According to DFT (r2SCAN), the AlPt₂(210) surface (space group Fm3̄m, No. 225) has a work function of 4.90 eV.